Q: What does r²SCAN give for 211 MAX phase Nb₂AlC (under biaxial strain of -1.5% in the (101̄0) plane)?
A: The density of states within about 0.2 eV of the Fermi level is 0.367 states/eV per atom, the energy relative to the unstrained cell is 7.724 meV/atom and the mean in-plane stress, positive in tension is -5.712 GPa.